When Rh3In (No. 59) is calculated with DFT-HSE06 (remark: doubtful: it includes the strain energy of another functional's geometry), the formation energy from the elements is -0.26 eV per atom.
When TaSi7C8 (No. 160) is calculated with r2SCAN+SOC (remark: doubtful: it includes the strain energy of another functional's geometry), the formation energy from the elements is -0.25 eV per atom.
We ran PET-OMat-S (machine-learned potential) on an Al substitutional on Sn (Al(Sn)) in Ni3Sn (No. 139) (site fraction 1/8) and found that its ΔE_sub is -0.88 eV.
When a neutral Rh-on-Ga antisite in Rh3PtGa2 (P2/m) (24-atom cell) is calculated with r2SCAN+rVV10, the DOS near EF (about ±0.4 eV) is 0.808 states/eV per atom.
We ran DFT-PBEsol on a neutral Y vacancy defect (Vac(Y)) (next to 1 Ir and 5 Te) in Y4IrTe3 (No. 65) (32-atom host supercell, chemical potentials taken from the elemental phases) and found that its E_f is 2.09 eV.
When V3PtS7Te (No. 160) is calculated with DFT (LDA) (remark: doubtful: it includes the strain energy of another functional's geometry), the formation energy from the elements is -0.73 eV per atom.
When the (010) face of SrPt2InSb (No. 11) (film thickness 6.8 Å) is calculated with r2SCAN+SOC, the E_vac − EF is 3.83 eV.
When a neutral Ni vacancy defect (Vac(Ni)) in NiAuIn4 (No. 123) (24-atom host supercell, chemical potentials taken from the elemental phases) is calculated with DFT-r2SCAN, the E_f is 0.96 eV.
When the (010) face of Bi2S2Se (No. 71) (film thickness 11.1 Å) is calculated with N12-SX, the calculated Eg is 1.66 eV.
When Ge8S3SeTe4 (Cm) is calculated with DFT-r2SCAN, the calculated widest gap in the density of states around EF is 0.514 eV and the calculated HOMO-LUMO energy gap ΔEHL is 0.514 eV.
We ran DFT (LDA) on Pb substituting for Ag (3-fold site) in Ag2VAsO6 (P-1) (1 in 8) and found that its calculated widest gap in the density of states around EF is 1.233 eV and its calculated HOMO-LUMO energy gap ΔEHL is 0.000 eV.
When Ca2Ag2BiSb (No. 26) is calculated with r2SCAN+D3(BJ)-ATM, the excess enthalpy over a mechanical mixture of Pnma CaAgSb and Pnma CaAgBi is 1.711 meV per atom.